Computed values

RhLa4 in I4_1/amd, Sr_La center, 1 in every 24 substituted
functional: DFT-PBEsol
ΔE_sub: 0.39 eV

La3CaTe4 in Cmmm, neutral Ca_i center, 32 atoms/cell
functional: MVS
density of states N(E) averaged over approximately EF ± 0.4 eV: 0.566 states/eV per atom